A Hg atom occupying a Zr lattice site (Hg_Zr) in monoclinic zirconia in P2_1/c (M_tot = 0 μ_B at q = +2, M_tot = 1 μ_B at q = +1) was studied in HISS (remark: the host also self-traps holes; such values missed their lab check), where its vertical absorption energy for exciting a valence band electron to the defect at charge +2 equals 2.30 eV.
Within HSE06-D3(BJ)//r2SCAN+rVV10, the etch step (*N)3Si(OH) + H2O(g) → (*N)2Si(OH)2 + *NH (H2O breaking the Si-N back bond, with a neighbouring group of the surface as the proton's relay) on a-Si3N4 with 4.3 NH2/nm² and 4.3 NH/nm² (at the Si atom initially bonded to one O (1.65 Å) and three N (1.74, 1.75, 1.77 Å), 1.75 Å bond cleaved, 1.16 nm² surface cell) (remark: its edge-sharing tetrahedra may be unusually reactive; one patch of a glass that a learned potential made; one site of one small amorphous model; the surface is metastable, as it has a lower form) is found to have a calculated Eg of the thin slab with adsorbed products, surface states included of 4.52 eV.
[1-210](30-32) STGB of hcp Ru was studied in r2SCAN (remark: not checked against measurements), where its separation work equals 5.00 J/m^2.
the elementary step *BN → *B + *N on the Al-terminated (100) surface of RuAl was studied in RPBE//rev-vdW-DF2 (remark: not checked against measurements), where its reaction energy with each species adsorbed separately equals 1.24 eV.
The Fe interstitial (Fe_i) in α-alumina in R-3c (charge -1, spin 1/2, about C1 symmetry, nucleus: O with 3 Al at 1.82 to 1.89 Å and 1 Fe at 1.86 Å, 1.86 Å from the atom with the most spin) was studied in r2SCAN on HSE06 geometries (remark: this charge is never the stable one; in a test radical the isotropic part was over 25% off the all-electron value), where its a_iso(¹⁷O) equals 23.9 MHz and its ¹⁷O axial hyperfine parameter b with A∥ = a + 2b equals 7.19 MHz.
In–O scission in In2O3 by NH2OH(aq) (attacking atom: O, cluster model: In(OH)2(H2O)-OIn(OH)2(H2O)) (1 M etchant, 3 more waters treated explicitly, bond from the metal to the incoming group forms first) was studied in ωB97M-V/SMD//B3LYP-D4 (remark: this method missed its lab check; includes the metal's uptake of water; the metal may hold too few waters; forms with a further bridge, which can be much lower, were left out), where its E_elec(RC) rel. to isolated reactants equals -96.2 kJ/mol, its electronic energy of the first transition state (In-O bond formation) relative to the separated reactants equals -71.1 kJ/mol, its electronic energy change from the separated reactants to the first intermediate (metal bearing a new group other than water, bond still intact) equals -106.3 kJ/mol, its TS2 electronic energy (H transfer, vs. free reactants) equals -94.4 kJ/mol, its electronic energy of the second intermediate (bond intact, new non-water ligand on the metal) relative to separated reactants equals -121.2 kJ/mol and its E_elec(TS3, In–O cleavage) − ΣE_elec(isolated reactants) equals -82.7 kJ/mol.
A C atom occupying an O lattice site (C_O) in monoclinic hafnium oxide (O site in a shell of 3 Hf, mean radius 2.08 Å, charge states +1 and 0 with net moments of 1 μB and 0 μB respectively, the 0 state being metastable) was studied in r2SCAN (remark: it has rearranged away from the named sites; one charge is never the lowest (negative U); the host also self-traps holes; such energies were too low in their lab check), where its vertical emission energy for radiative hole capture at charge state 0 equals 1.25 eV and its vertical absorption energy for exciting a valence band electron to the defect at charge +1 equals 3.91 eV.
Within rev-vdW-DF2, Ti(C6H6)* dissociation to Ti* + C6H6* over Al-terminated Al3Ti(110) (remark: this method puts whole depositions too far uphill) is found to have a reaction energy with each species adsorbed separately of 1.86 eV.
Within HISS, a Si dangling bond (back-bonded to two Ge and one Si) near the HfO2/SiO2/Si0.75Ge0.25(001) interface with Si0.75Ge0.25 strained to Si (0.6 Å into the Si0.75Ge0.25 from interface 4, the lower (001) face of Si0.75Ge0.25 against SiO2, total charge 0, reaction: Si-F + H2O → Si-OH + HF) (remark: one path at one site in one model; not checked against measurements) is found to have a reactant-state energy measured from the neutral passivated site and a gas-phase H2O molecule at infinite separation of 0.36 eV, a transition-state energy ETS referenced to the isolated neutral passivated dangling bond and H2O(g) of 2.11 eV and a final-state energy EFS measured from the neutral passivated site and gas-phase H2O at infinite separation of 0.69 eV.
aqueous [MoO2(C2H3O2)(OH)(H2O)2] (distorted octahedral, singlet, ligand bound by 1 carboxyl O; ligand, in any protonation state: acetate) was studied in ωB97M-V/SMD//B3LYP-D4 with no outer waters, where its highest occupied MO energy equals -10.746 eV, its E_LUMO (possibly a diffuse state) equals -0.077 eV, its solvation free energy (continuum model) equals -130.2 kJ/mol and its μ equals 10.59 D.
Within LAK + Boltzmann transport with a constant relaxation time, Ni2CuSn in Fm-3m (r2SCAN-relaxed structure) (remark: the same calculation in r2SCAN missed its lab check on Hall coefficients for a constant mean free path; the lattice has imaginary phonons at 295 K in one or more functionals) is found to have a normal Hall coefficient at 295 K (low field, negative for n-type conduction) of 0.321 ×10⁻¹⁰ m³/C.
Within r2SCAN+rVV10, adsorption of CH4 on Ta-terminated θ-TaN(0001) (bare) (molecularly adsorbed at 1.12 per nm²) (remark: the surface is metastable, as it has a lower form) is found to have a d_min(H_ads···Ta_surf), nonbonded of 3.14 Å and a largest C-H bond length change, adsorbed minus free molecule of 0.004 Å.